Crystal  Symmetry  Theory  Remark  Harmonic free energy of formation at 200 °C (from solid W and O2 gas at 1 bar) [eV/atom]  Harmonic free energy of formation at 300 °C (from solid W and O2 gas at 1 bar) [eV/atom]  Harmonic free energy of formation at 400 °C (from solid W and O2 gas at 1 bar) [eV/atom]
orthorhombic O8 W3  Pbam  r2SCAN+rVV10//rev-vdW-DF2  not checked against measurements  -1.954  -1.888  -1.823